Calculated properties

According to optB88-vdW, BiTaSe4 (space group No. 8) has a density of states within about 0.2 eV of the Fermi level of 0.343 states/eV per atom.
At the r²SCAN level, InAu2PbSn2 (space group No. 160) shows a density of states within about 0.2 eV of the Fermi level of 0.345 states/eV per atom.
According to GGA-PBE, Hf2CN (space group No. 166) (+1% uniaxial strain along [100]) has a density of states within about 0.2 eV of the Fermi level of 0.228 states/eV per atom, a mean Fermi velocity of 8.802 10⁵ m/s, an energy relative to the unstrained cell of 1.602 meV/atom and a uniaxial stress, positive in tension of 4.291 GPa.
At the WC level, CoAuCu2Zn4 (space group No. 47) shows a density of states within about 0.2 eV of the Fermi level of 0.440 states/eV per atom.
According to LDA, rutile WO2 (space group No. 136) (+3% biaxial strain in the (001) plane) has a density of states within about 0.2 eV of the Fermi level of 0.233 states/eV per atom, an energy relative to the unstrained cell of 41.85 meV/atom and a mean in-plane stress, positive in tension of 20.24 GPa.
According to AM05+U, ScTi3C4 (space group No. 65) (on the lattice of ScTi3N4) has a density of states within about 0.2 eV of the Fermi level of 0.243 states/eV per atom.
According to GGA-PBEsol, Hg4S2SeTe (space group Pmmm) has a density of states within about 0.2 eV of the Fermi level of 0.432 states/eV per atom.
At the LDA level, MnCoS (space group No. 216) shows a density of states within about 0.2 eV of the Fermi level of 0.613 states/eV per atom, a mean Fermi velocity of 2.511 10⁵ m/s, a spin polarisation near the Fermi level of 99.89 %, a shear modulus (Hill average) of 21.39 GPa, a Young's modulus (Hill average) of 61.69 GPa and an elastic constant C11 of 208.9 GPa.
According to GGA-PBE, CoAg2Al5 (space group P-3m1) has a density of states within about 0.2 eV of the Fermi level of 0.445 states/eV per atom, a spin polarisation near the Fermi level of -3.53 % and a largest spin moment on one atom of 0.667 μB.
According to r²SCAN, ZrTa2NbN4 (space group Cmmm) (at 4.5 GPa) has a density of states within about 0.2 eV of the Fermi level of 0.365 states/eV per atom.
At the GGA-PBEsol level, PbSi3C4 (space group No. 160) shows a density of states within about 0.2 eV of the Fermi level of 0.291 states/eV per atom.
At the LDA level, Sn3Si5 (space group No. 160) (+2% biaxial strain in the (0001) plane) (remark: doubtful) shows a density of states within about 0.2 eV of the Fermi level of 0.032 states/eV per atom.
At the optB88-vdW level, L12 FeCu3 (remark: not the ground state) shows a density of states within about 0.2 eV of the Fermi level of 1.486 states/eV per atom, a mean Fermi velocity of 1.646 10⁵ m/s, a spin polarisation near the Fermi level of -85.56 % and a largest spin moment on one atom of 2.548 μB.
According to GGA-PBEsol, PtCu3 (space group No. 221) (at 5 GPa) (remark: doubtful) has a density of states within about 0.2 eV of the Fermi level of 0.478 states/eV per atom and a mean Fermi velocity of 5.071 10⁵ m/s.
According to rev-vdW-DF2, NbWS2Se2 (space group No. 187) (+3% biaxial strain in the (0001) plane, other dimensions held) has a density of states within about 0.2 eV of the Fermi level of 0.458 states/eV per atom.
According to WC, La2CoCuSb4 (space group P-4m2) (+1.5% biaxial strain in the (001) plane, other dimensions held) has a density of states within about 0.2 eV of the Fermi level of 0.674 states/eV per atom and a spin polarisation near the Fermi level of -36.37 %.
At the GGA-PBE level, NiFeSe2 (space group No. 115) (remark: not the ground state) shows a density of states within about 0.2 eV of the Fermi level of 0.823 states/eV per atom, a mean Fermi velocity of 2.454 10⁵ m/s, a spin polarisation near the Fermi level of 54.80 % and a largest spin moment on one atom of 1.477 μB.
At the PBE+D3(BJ) level, BiI (space group No. 194) (remark: doubtful) shows a density of states within about 0.2 eV of the Fermi level of 1.047 states/eV per atom.
At the GGA-PBEsol level, ThGe2 (space group No. 141) (-0.75% biaxial strain in the (001) plane) shows a density of states within about 0.2 eV of the Fermi level of 0.543 states/eV per atom, an energy relative to the unstrained cell of 0.932 meV/atom and a mean in-plane stress, positive in tension of -1.010 GPa.
At the r²SCAN level, Pt2AgZn (space group No. 47) shows a density of states within about 0.2 eV of the Fermi level of 0.315 states/eV per atom and a mean Fermi velocity of 8.599 10⁵ m/s.
At the LDA level, B8 AlAs shows a density of states within about 0.2 eV of the Fermi level of 0.198 states/eV per atom, a mean Fermi velocity of 6.616 10⁵ m/s and an energy relative to the wurtzite structure of 180.8 meV/atom.
According to GGA-PBE, YHF (space group F-43m) (on the lattice of ScHF) has a density of states within about 0.2 eV of the Fermi level of 0.350 states/eV per atom and a mean Fermi velocity of 4.903 10⁵ m/s.
According to LDA, MoSiC2 (space group No. 156) has a density of states within about 0.2 eV of the Fermi level of 0.410 states/eV per atom.
At the rev-vdW-DF2 level, SnReSe4 (space group No. 10) shows a density of states within about 0.2 eV of the Fermi level of 0.670 states/eV per atom, a spin polarisation near the Fermi level of 16.96 % and a largest spin moment on one atom of 0.730 μB.
According to GGA-PBEsol, Pt2Si3 (space group No. 194) has a density of states within about 0.2 eV of the Fermi level of 0.308 states/eV per atom.
According to GGA-PBEsol, Cs2AgGaCl6 (space group No. 123) has a density of states within about 0.2 eV of the Fermi level of 0.111 states/eV per atom.
At the r²SCAN level, WMo (space group No. 67) (+1.6% biaxial strain in the (001) plane) shows a density of states within about 0.2 eV of the Fermi level of 0.486 states/eV per atom, an energy relative to the unstrained cell of 11.41 meV/atom and a mean in-plane stress, positive in tension of 7.283 GPa.
According to r²SCAN, bcc V (+0.5% biaxial strain in the (110) plane) has a density of states within about 0.2 eV of the Fermi level of 1.665 states/eV per atom, a mean Fermi velocity of 4.118 10⁵ m/s, an energy relative to the unstrained cell of 0.295 meV/atom and a mean in-plane stress, positive in tension of 0.717 GPa.
At the GGA-PBE level, TiWN (space group No. 65) shows a density of states within about 0.2 eV of the Fermi level of 0.635 states/eV per atom.
At the GGA-PBEsol level, MoAlGe (space group No. 153) shows a density of states within about 0.2 eV of the Fermi level of 0.577 states/eV per atom.
According to GGA-PBE, Mn2FeNi (space group No. 123) (+1.5% biaxial strain in the (100) plane) (remark: doubtful) has a density of states within about 0.2 eV of the Fermi level of 1.504 states/eV per atom, a mean Fermi velocity of 2.484 10⁵ m/s, an energy relative to the unstrained cell of 5.239 meV/atom and a mean in-plane stress, positive in tension of 5.342 GPa.
At the GGA-PBEsol level, TiTaSi4 (space group No. 38) shows a density of states within about 0.2 eV of the Fermi level of 0.434 states/eV per atom.